r²SCAN on HSE06 geometries run on HfZrO₄ (Pc), Hᵢ, polar orthorhombic phase, Hf and Zr in alternate (001) planes, charge 0, spin 1/2, about C1 symmetry, nucleus: Zr with 7 O at 2.10 to 2.29 Å and 1 H at 2.56 Å, with the most spin (remark: hardly checked against measurements for such a metal; this charge is never the stable one; the orbital term is left out, and may be large; the isotropic part lacks core polarization; in a test radical the isotropic part was over 25% off the all-electron value) finished: ⁹¹Zr dipolar hyperfine term T (A∥ = a_iso + 2T) = -15.1 MHz
harmonic transition-state theory on RPBE//rev-vdW-DF2 run on reaction Rh(cod)(Cp)* + O* → Rh(cyclo[CCHCHCHCH])(cod)* + OH* on Rh(211), cod: 1,5-cyclooctadiene finished: common logarithm of the rate constant of the forward reaction in s⁻¹ per site, at 200 °C and unit coverages = 2.9, common logarithm of the rate constant of the forward reaction in s⁻¹ per site, at 300 °C and unit coverages = 4.8, common logarithm of the rate constant of the forward reaction in s⁻¹ per site, at 400 °C and unit coverages = 6.1, log10 k_b (s⁻¹ per site, unit coverages) at 300 °C = -9.5